Calculated properties

We ran r2SCAN+rVV10 with HSE06 band edges on As-site Si in Al2SbAs (P-4m2) (alloy with ordered site occupancies) (remark: this method missed its lab check) and found that its highest stable defect charge state is 0.00 e and its lowest stable charge state q is -1 e. We ran r²SCAN on cubic BN (F-43m) with Si on 1.56% of the N sites (1.3×10²¹ cm⁻³) (periodic array of neutral dopants, at the undoped r2SCAN lattice, site symmetry 3m) (remark: not checked against measurements; another form is close in energy, and other methods may prefer it) and found that its ⟨dNN⟩ around Si is 1.810 Å, its minimum nearest-neighbour distance of Si is 1.785 Å, its longest bond length around Si is 1.885 Å, its distance of Si from the ideal lattice position is 0.05 Å, its total magnetization per dopant atom is 1 μB and its average distance from the original host atom to its nearest neighbors before substitution is 1.563 Å. When Si-site Mg paired with an interstitial Cu atom in α-quartz silica (ground-state structure at each charge state q) is calculated with DD-r2SCAN (remark: not checked against measurements), the minimum eigenvalue of the elastic dipole tensor P(q = -1), electron chemical potential at the VBM (positive for a defect that expands the host) is 3.2 eV, the elastic dipole P_mid (intermediate eigenvalue, positive for outward expansion of the crystal), charge -1, EF = VBM is 3.8 eV and the largest principal value of the elastic dipole tensor in charge state -1 with the Fermi level at the VBM (positive for lattice expansion) is 12.5 eV. When Zr-site Al paired with O-site F in HfZrO4 (HZO) (Pc) (polar orthorhombic phase, Hf and Zr in alternate (001) planes, charge +1, spin 1/2, on the O site with 2 Hf and 1 Zr at a mean 2.11 Å, about C1 symmetry, nucleus: Hf with 7 O at 2.02 to 2.30 Å, 2.3 Å from the atom with the most spin) is calculated with HSE06 (remark: a lower, rearranged state exists; the isotropic part lacks core polarization), the ¹⁷⁷Hf Fermi contact hyperfine interaction is -9.34 MHz and the ¹⁷⁷Hf dipolar HFC A_dip (A∥ = A_iso + 2A_dip) is -0.23 MHz. We ran r²SCAN on Zn hopping between interstitial positions in cubic scandium oxide (Ia-3) (path: the lowest for long-range travel, charge +2) (remark: a rival form or path lies close; not checked against measurements) and found that its migration energy Em at ΔV/V0 = -1.5% (hydrostatic) is 0.851 eV, its migration energy Em at ΔV/V0 = +1.5% (hydrostatic) is 0.672 eV, its minimum hopping barrier among orientations at ε_biaxial = -2% in the (001) plane is 0.843 eV, its minimum hopping barrier among orientations at ε_biaxial = +2% in the (001) plane is 0.552 eV, its lowest migration barrier over all orientations with uniaxial stress along [110] giving -1% strain is 0.730 eV and its lowest migration barrier over all orientations with uniaxial stress along [110] giving +1% strain is 0.687 eV. When a Ga atom (bonded to 4 O; 2.38 Å from the defect) at interstitial H (charge -1; as a hydroxyl; nearest metals Ga at 2.4 Å, Ga at 2.4 Å, In at 3.0 Å, In at 3.0 Å and Zn at 3.3 Å) in amorphous 3:1:1 indium-gallium-zinc oxide is calculated with LAK on r2SCAN geometries (remark: such values missed their lab check; a learned potential made the glass; metals trap two of the electrons, and in HSE06 such forms are almost never as stable as charge +1; includes a lasting rearrangement of the glass), the ⁷¹Ga quadrupolar coupling constant C_Q is -20.8 MHz. We ran PBE0-D4//rev-vdW-DF2 on the sublimation Al2(C5H10N)2(Me)4(s) → Al2(C5H10N)2(Me)4(g) (C5H10N has SMILES [NH-]C1CCCC1) (molecular crystal structure, sp. gr. P41212, primitive cell containing 4 f.u.) (remark: the same calculation in rev-vdW-DF2 missed its lab check on differences between like compounds) and found that its E_sub (no ZPE or thermal corrections) is 107.9 kJ mol⁻¹, its solid-to-gas enthalpy change at 298 K is 104.8 kJ mol⁻¹ and its change in D4 dispersion energy on sublimation (static, gas minus crystal) is 119.1 kJ mol⁻¹. When a C atom (in C2H6N; bonded to 3 H and N; one of 2 alike) of reacted Ta(NMe2)5 (split into C8H24N4Ta (on Al and N) and C2H6N (on Al)) on bare AlN (10-10) substrate (areal coverage of 0.59 per square nanometer) is calculated with PBEsol ΔSCF on r2SCAN+rVV10 geometries (remark: its lab check passed, but had no case like this; other products may be lower), the C 1s core ionization energy (relative to the vacuum level of the surface with no adsorbate, calibrated using one experimental peak) is 290.11 eV. When N_O with added H near the a-Al2O3/a-InGaZnO4 interface (6.5 Å from interface 1 on the amorphous InGaZnO4 side) is calculated with TASK (remark: one site in one model; a metastable level in HSE06; the passivant doesn't stay bonded at the defect; includes a wider rearrangement of the stack; the same calculation in HSE06 missed its lab check), the thermodynamic charge-state transition energy (+3/+2) measured from the valence band top of amorphous InGaZnO4 is 1.41 eV. We ran HSE06 at r2SCAN's lattice on Cu-site Zn paired with an interstitial H atom in cuprite (cuprous oxide) (charge 0, C1 but nearly Cs symmetry, local vibrational mode: the 3rd highest of 3, in a phonon gap) (remark: its lab check passed, but had no case like this; the structure may be metastable in r2SCAN; may lie within the host's longitudinal optical band) and found that its vibrational frequency in the harmonic approximation is 421 cm^-1. We ran rev-vdW-DF2 on CH3OH* → CH3O* + H* on Ir(111) precovered with 1.9 hfac nm⁻² (1.61 nm² cell, hfac: hexafluoroacetylacetonate) (remark: the barrier may be too high, as the path starts above the reactants' lowest state) and found that its O-H bond length in the transition state (breaking bond) is 1.45 Å, its imaginary frequency of the transition state (magnitude, rigid slab) is 970 cm^-1, its total net Bader charge of the adsorbed species in the TS geometry is -0.14 e and its zero-point energy correction to the forward activation energy is -0.21 eV. We ran BEEF-vdW on rescaled rev-vdW-DF2 geometries on substitutional Sn on a top-layer N site of the TiN(100) surface (tin relaxes away from the ideal site) (remark: the same calculation in rev-vdW-DF2 missed its lab check on pure metals) and found that its substitution energy (Sn taken from solid α-Sn, N returned to gaseous NH3 minus 3/2 H2) is 1.61 eV and its energy change on moving the impurity to this site from an equivalent site 4.3 Å below the surface is -9.09 eV. We ran HSE06//r2SCAN+rVV10 on the removal of one surface atom as CCl(g) on diamond(111), with one H on each top C atom, after replacing 18.3 H per nm² by Cl (simulation cell with a 0.88 nm² cross-section parallel to the surface) (remark: not checked against measurements; a rebuilt layer, which a real surface needn't reach; an upper bound) and found that its ΔE_removal at the most favorable site found, with any ligands drawn from the surface is 10.75 eV. When Sn_Zn near the a-Al2O3/a-InGaZn4O7 interface (1.4 Å into the amorphous InGaZn4O7 from interface 2, at a site bonded to 4 O, Fermi level at the VBM of amorphous InGaZn4O7, against grey Sn and hcp Zn) is calculated with r²SCAN (remark: one site in one model; not checked against measurements), the formation energy (q = +1) is 0.23 eV and the formation energy (q = 0) is 1.14 eV. We ran PBEsol on one Ti adatom at the A step of Au(111), the step with a square microfacet (remark: the adatom is metastable, as it's lower once it enters or rearranges the surface) and found that its adatom energy at the step bottom relative to the terrace is -1.181 eV. We ran optB88-vdW//rev-vdW-DF2 on the elementary step CH2C(CH)NH* → CH2C(CH)N* + H* on the Al/Cu-terminated θ-CuAl2(101) surface (remark: the same calculation in rev-vdW-DF2 missed its lab check; a pose that displaces a surface atom is lower) and found that its activation energy (Ea) relative to the adsorbed reactant state is 1.07 eV. We ran r²SCAN on La-site Y paired with an interstitial H atom in A-lanthanum oxide (charge +1, C1 symmetry, atom: the defect's H, with 1 O, 1 Y and 2 La as neighbours) and found that its Einstein wavenumber ν̃_E in the stiffest direction with the remaining atoms held fixed is 3275 cm^-1, its single-atom vibrational frequency along the axis of intermediate stiffness with all other atoms frozen is 1135 cm^-1 and its lowest vibrational wavenumber from the single-atom partial Hessian (all other atoms frozen) is 640 cm^-1. We ran r2SCAN on HSE06 geometries on O-site Cl paired with Ga-site Mg in beta-gallium oxide (C2/m) (charge +1, spin 1/2, on the O site with 3 Ga at a mean 1.91 Å and the Ga site with 6 O at a mean 2.00 Å, about C1 symmetry, nucleus: Ga with 6 O at 1.93 to 2.09 Å, 2.09 Å from the atom with the most spin) and found that its ⁶⁹Ga quadrupole coupling constant is 14.8 MHz and its Voronoi spin population of the atom is -0.007 electrons. When polar o-Hf0.5Zr0.5O2 with 6.25% of the cations replaced by Tb and 1.56% of the O sites left vacant as compensation (0 GPa, Hf15Zr15Tb2O63 quasirandom supercell, single configuration, single domain, 1-axis on the long axis, 3-axis on the polarization vector as defined from cubic fluorite) is calculated with PBEsol (remark: not checked against measurements), the elastic stiffness coefficient c44 (Voigt notation) is 81 GPa, the elastic stiffness coefficient c55 (Voigt notation) is 77 GPa and the elastic stiffness coefficient c66 (Voigt notation) is 111 GPa. We ran r²SCAN on Ga-site Mg paired with Ga-site Zn in wurtzite gallium nitride (P6_3mc) (ground-state structure at each charge state q) (remark: not checked against measurements) and found that its ΔV_rel (q = -1, EF = EV) is 4.3 Å3, its relaxation volume at charge -1, Fermi level at the bottom of the conduction band is -1.4 Å3, its dE_f/dε_∥ ((001) biaxial strain, tension positive, charge state -1, EF = E_VBM) is -27 meV/%, its rate of change of the formation energy with uniaxial-stress tensile strain along [100], q = -1, Fermi energy at the valence band edge, lowest value over orientations is -33 meV/% and its max ∂E_form/∂ε for [100] uniaxial stress, tension positive, maximum taken over orientations, charge state q = -1, εF = VBM is 33 meV/%. When an O atom (in Cl2HHfO; bonded to H and Hf, and to Ga of the surface; donating an H bond to O) of the adsorbed product of the step O-HfCl3* + H2O → O-HfCl2(OH)* + HCl (earlier: HfCl4 binds at O-H and loses Cl as HCl) on amorphous InGaZnO4 with 6.9 OH groups/nm² (areal coverage of 0.86 per square nanometer) is calculated with r2SCAN+rVV10 (remark: one small patch, and a learned potential made the glass; the surface is metastable, as it has a lower form; the product may have lower forms), the length of the O–H bond is 0.97 Å, the length of the O–Hf bond is 2.12 Å, the interatomic distance of the O-Ga bond (adsorbate to substrate) is 1.97 Å, the H···O distance of the donated hydrogen bond is 1.89 Å and the perpendicular height above the outermost heavy atom of the adsorbate-free substrate is -0.3 Å. When an O atom (bonded to 3 In and 1 Zn; 2.88 Å from the defect) at an O vacancy holding one H (charge -1; as H on metal; the missing O was bonded to 4 In; nearest metals In at 1.7 Å, In at 1.9 Å, In at 2.6 Å, In at 2.6 Å and In at 4.0 Å) in amorphous 10:1:1 indium-gallium-zinc oxide is calculated with HSE06 on r2SCAN geometries (remark: such values missed their lab check; a learned potential made the glass; it may ionize in a larger cell; metals trap two of the electrons, and in HSE06 such forms are almost never as stable as charge +1), the ¹⁷O C_Q is 3.17 MHz. When cubic SrTiO3 (Pm-3m) with Si on 12.5% of the Ti sites (2.1×10²¹ cm⁻³) (periodic array of neutral dopants, at the undoped r2SCAN lattice, site symmetry m-3m) is calculated with r²SCAN (remark: not checked against measurements), the ⟨dNN⟩ around Si is 1.853 Å, the distance of Si from the ideal lattice position is 0.00 Å and the average distance from the original host atom to its nearest neighbors before substitution is 1.953 Å. When S migration (outward) at NiSi2(111) (Si termination) (2.0 S atoms/nm², from the lowest-energy site at a depth of 2.58–5.16 Å to the lowest-energy site within 2.58 Å below the surface) is calculated with BEEF-vdW on rescaled rev-vdW-DF2 geometries (remark: not checked against measurements; a whole plane shifted sideways, so it may depend on the slab's size; not the effective barrier, as the route passes a lower minimum that would trap the atom), the saddle-point energy relative to the initial site, ZPE not included is 0.43 eV.